monoclinic In2CdSe2Te2 (C2) (under uniaxial strain of +1.5% in the [100] direction) was studied in SevenNet-l3i5 (machine-learned potential), where its strain-induced change in total energy equals 0.964 meV atom⁻¹ and its σ_uniaxial (tensile > 0) equals 0.591 GPa. Within SevenNet-0 (machine-learned potential), monoclinic ordered InGa0.5Al0.5O3 (Cm) (biaxially strained by -2% in the (001) plane) is found to have a strain-induced change in total energy of 6.084 meV atom⁻¹ and an average in-plane normal stress (+ tensile, − compressive) of -4.155 GPa. alpha-quartz silicon dioxide (P3121) (+1.5% (0001) biaxial strain, out-of-plane dimension fixed) was studied in PET-OMat-S (machine-learned potential), where its strain-induced change in total energy equals 1.740 meV atom⁻¹ and its average in-plane normal stress (+ tensile, − compressive) equals 1.359 GPa. zinc-blende CdS (F-43m) (+2% uniaxial strain along [111], other dimensions held) was studied in Stillinger-Weber (force field), where its strain-induced change in total energy equals 3.740 meV atom⁻¹ and its σ_uniaxial (tensile > 0) equals 2.387 GPa. monoclinic ordered Hf0.5Zr0.5O2 (P21/m) (biaxially strained by -0.5% in the (010) plane) was studied in GGA-PBE, where its strain-induced change in total energy equals 0.576 meV atom⁻¹ and its average in-plane normal stress (+ tensile, − compressive) equals -1.330 GPa. hexagonal ZrN (zirconium mononitride) (P63/mmc) (under +2.25% shear between [11-20] and [0001]) was studied in PET-OMat-S (machine-learned potential), where its strain-induced change in total energy equals 2.203 meV atom⁻¹ and its shear stress equals 2.572 GPa. Within CHGNet 0.3.0 (machine-learned potential), monoclinic ordered In0.2Al0.2Ga0.6Sb (Pm) (under uniaxial strain of +2% in the [001] direction) is found to have a strain-induced change in total energy of 0.489 meV atom⁻¹ and a σ_uniaxial (tensile > 0) of 0.315 GPa. monoclinic Pd3Ni5Si8 (palladium nickel silicide) (Cm) (+3% axial strain along [001] at fixed cross-section) was studied in PET-OMat-S (machine-learned potential), where its strain-induced change in total energy equals 9.103 meV atom⁻¹ and its σ_uniaxial (tensile > 0) equals 7.076 GPa. Within r²SCAN, cubic Ca3Pb intermetallic (Pm-3m) (biaxially strained by -1% in the (110) plane) is found to have a strain-induced change in total energy of 1.695 meV atom⁻¹ and an average in-plane normal stress (+ tensile, − compressive) of -0.792 GPa. Within GGA-PBEsol, chalcopyrite copper gallium selenide (I-42d) (biaxially strained by -1.6% in the (001) plane) is found to have a strain-induced change in total energy of 3.093 meV atom⁻¹ and an average in-plane normal stress (+ tensile, − compressive) of -1.422 GPa. Within rVV10, CaSe2 (I4/mmm) (+3% uniaxial strain along [001]) is found to have a strain-induced change in total energy of 2.517 meV atom⁻¹ and a σ_uniaxial (tensile > 0) of 0.938 GPa. Within PET-OMAD-S (machine-learned potential), rhombohedral Nb2Ti3CN4 (R3m) (under uniaxial strain of +1% in the [0001] direction) is found to have a strain-induced change in total energy of 0.870 meV atom⁻¹ and a σ_uniaxial (tensile > 0) of 2.881 GPa.